Computed values

Compound & experimental value & Functional & Formation energy per atom [eV per atom] \\
\hline
delafossite CuFeO$_2$ & formation enthalpy -1.38 eV/atom (single crystal, 298 K) & vdW-DF2 & -1.21 \\